1. α-AlF3(11-20), reaction Al* + F* + HI(g) → AlI* + HF(g) at a top Al atom (originally bonded to 5 F), 1.39 nm² cell: ωB97M-V//r2SCAN+rVV10 (remark: not checked against measurements) reaction energy of the ligand uptake step 0.31 eV